Within ωB97M-V//ωB97X-D3(BJ), the gas-phase dissociation SnCl2(py)⁺ → SnCl(py)⁺ + Cl (py: pyridine) (remark: not checked against measurements) is found to have a dissociation energy at 0 K of 1.66 eV. Within optB88-vdW//rev-vdW-DF2, the surface step SiFI(ads) → SiF(ads) + I(ads) on CsCl-structured RuSi(110) with mixed Ru/Si termination (remark: the same calculation in rev-vdW-DF2 missed its lab check) is found to have an activation barrier from the adsorbed reactant of 0.09 eV. CH* on Mo(111) (surface cell area 1.2 nm²) was studied in r²SCAN+rVV10//rev-vdW-DF2 (remark: the surface itself rearranges; at best metastable in rev-vdW-DF2; lies above a mixture of thinner and denser layers in rev-vdW-DF2), where its mean formation energy per adsorbate (9.2 per nm², against CH4(g) and H2(g)) equals 0.86 eV. An In atom (bonded to 6 O; to 5 O without the defect; 3.20 Å from the defect) at interstitial H (charge -1; as a hydroxyl; nearest metals Ga at 2.4 Å, In at 2.5 Å, In at 2.7 Å, In at 2.9 Å and In at 3.1 Å) in am-InGaZnO₄ was studied in HSE06 on r²SCAN geometries (remark: such values missed their lab check, which had only other elements; a learned potential made the glass; metals trap two of the electrons, and in HSE06 such forms are almost never as stable as charge +1; includes a lasting rearrangement of the glass), where its quadrupole coupling C_Q of ¹¹⁵In equals -228 MHz. Within scalar-relativistic CCSD(T), an isolated neutral Be–La atom pair (CM-frame energies, classical scattering off the repulsive wall of the lowest electronic state found) (remark: not checked against measurements; less sure, as one determinant describes the pair poorly) is found to have a momentum-transfer cross section (at 100 eV) of 2.77 Å², a momentum-transfer cross section (at 300 eV) of 1.45 Å², a momentum-transfer cross section (at 1000 eV) of 0.641 Å² and a momentum-transfer cross section (at 3000 eV) of 0.263 Å². a 4-atom Rh nanocluster on β-Si₃N₄(10-10) whose surface holds 4.5 NH₂ and 4.5 NH per nm² (most stable three-dimensional or standing geometry) was studied in r²SCAN+rVV10 (remark: may include a change of the surface itself; an atom lies within the surface), where its shortest Rh-Rh distance within the cluster equals 2.38 Å, its shortest distance to a surface N atom equals 2.14 Å, its net Bader charge on the cluster equals -0.37 e, its net Hirshfeld spin moment on the cluster equals 0.1 μB and its adhesion energy against the free cluster frozen in this shape (positive if bound) equals 3.94 eV. Within HSE06-D3(BJ)//r²SCAN+rVV10, the etch step (*O)3Si(OH) + H3PO4(g) → (*O)2Si(OH)(OPO(OH)2) + *OH (H3PO4 breaking the Si-O back bond) on hydroxylated α-cristobalite SiO₂(101) (4.9 OH/nm², single silanols) (1.63 nm² surface cell) (remark: r2SCAN+rVV10 missed its lab check on barriers) is found to have an activation barrier (from the adsorbed state) of 1.34 eV, a transition-state energy (relative to the separated reactants) of -0.01 eV, a reverse barrier of 0.10 eV and an overall barrier (largest rise from any state to a later one) of 1.34 eV. Within ωB97X-D3(BJ), the product complex for the gas-phase abstraction reaction HfF₄ + H → HfF₃ + HF (multiplicity: doublet) is found to have a Hf-F distance (bond that the reaction breaks) of 2.43 Å, a Hf-F Mayer bond order (bond that the reaction breaks) of 0.22, a H-F distance (bond that the reaction forms) of 0.95 Å and a H-F Mayer bond order (bond that the reaction forms) of 0.87.